NiCuAl intermetallic (Imm2), (010) facet, slab thickness = 6.6 Å; r²SCAN; electronic DOS in a window of about ±0.2 eV centered on the Fermi energy: 0.518 states/eV per atom
GaAl (Cm), (010) surface, 8.9 Å film; GGA-PBE; electronic DOS in a window of about ±0.2 eV centered on the Fermi energy: 0.458 states/eV per atom
PdPb2Sn2 (P2/c), (100) surface, 12.0 Å film; GGA-PBE (remark: doubtful); electronic DOS in a window of about ±0.2 eV centered on the Fermi energy: 0.474 states/eV per atom
HfTi2N3 (P-3m1), (10-10) surface, 10.6 Å film; r²SCAN+SOC; electronic DOS in a window of about ±0.2 eV centered on the Fermi energy: 0.426 states/eV per atom
(110) molybdenum surface, slab thickness = 4.4 Å; WC; electronic DOS in a window of about ±0.2 eV centered on the Fermi energy: 1.020 states/eV per atom
MgBi intermetallic (P-6m2), (11-20) facet, slab thickness = 9.1 Å; PBE+D3(BJ); electronic DOS in a window of about ±0.2 eV centered on the Fermi energy: 0.345 states/eV per atom
(10-10) dimolybdenum nitride surface (P63/mmc), slab thickness = 5.0 Å; GGA-PBE; electronic DOS in a window of about ±0.2 eV centered on the Fermi energy: 0.649 states/eV per atom
TiRuAgAl intermetallic (F-43m), (110) facet, slab thickness = 4.4 Å; GGA-PBEsol; electronic DOS in a window of about ±0.2 eV centered on the Fermi energy: 0.896 states/eV per atom
titania, (100)-cut slab, ~9 Å thick, outermost O replaced by Te; GGA-PBE; electronic DOS in a window of about ±0.2 eV centered on the Fermi energy: 0.423 states/eV per atom
NiAg (R-3m), (10-10) surface, 5.4 Å film; GGA-PBEsol (remark: doubtful); electronic DOS in a window of about ±0.2 eV centered on the Fermi energy: 1.365 states/eV per atom
TiP-type ZrAs (P63/mmc); DFT-LDA; electronic DOS in a window of about ±0.2 eV centered on the Fermi energy: 0.305 states/eV per atom
cobalt nickel silicide CoNiSi4 (P4/mmm), (101) facet, slab thickness = 6.2 Å; GGA-PBEsol (remark: doubtful: the k-mesh, or the interpolation on it, may be too coarse); electronic DOS in a window of about ±0.2 eV centered on the Fermi energy: 0.221 states/eV per atom